{"formula": "Hg₂STe", "sg": "#26", "case": "in the Cd₂STe lattice", "xc": "PBEsol", "bulk modulus K [GPa]": 54}
{"formula": "InNi₂", "sg": "#63", "xc": "PET-OMat-S (machine-learned potential)", "bulk modulus K [GPa]": 136}
{"formula": "WCo6", "sg": "I4/mmm", "xc": "PET-OMat-S (machine-learned potential)", "bulk modulus K [GPa]": 208}
{"formula": "Al₇Cu₂Nb₂Ta", "sg": "#8", "xc": "SevenNet-0 (machine-learned potential)", "bulk modulus K [GPa]": 145}
{"formula": "Pd₂HfLi", "sg": "#225", "xc": "r2SCAN", "bulk modulus K [GPa]": 128}
{"formula": "CuZr₂Hf", "sg": "#123", "xc": "LDA", "bulk modulus K [GPa]": 130}
{"formula": "SnCdPbTe₃", "sg": "#156", "xc": "PBEsol", "bulk modulus K [GPa]": 49}
{"formula": "AgPt₂Fe", "sg": "#123", "xc": "PET-OMat-S (machine-learned potential)", "bulk modulus K [GPa]": 151}
{"formula": "Mg₃Pt₂", "sg": "#164", "xc": "AM05", "bulk modulus K [GPa]": 93}
{"formula": "InGa₃AsBi₃", "sg": "#38", "xc": "PET-OMat-S (machine-learned potential)", "bulk modulus K [GPa]": 37}
{"formula": "Zr₂Ta₃CN₄", "sg": "#156", "xc": "PET-OMat-S (machine-learned potential)", "bulk modulus K [GPa]": 263}
{"formula": "Mg2SnSe4", "sg": "Fd-3m", "xc": "MACE-MPA-0 (machine-learned potential)", "bulk modulus K [GPa]": 50}
{"formula": "AlCoFe₆", "sg": "#123", "xc": "EAM (force field)", "bulk modulus K [GPa]": 165}
{"formula": "Ag₇Co", "sg": "#225", "case": "in the CoPd₇ lattice", "xc": "PET-OMat-S (machine-learned potential)", "bulk modulus K [GPa]": 186}
{"formula": "Rh₄Hf₄Sb₃As", "sg": "#215", "xc": "PBEsol", "bulk modulus K [GPa]": 160}
{"formula": "TiSc₄AsTe₂", "sg": "#10", "xc": "PBEsol", "remark": "not the ground state", "bulk modulus K [GPa]": 63}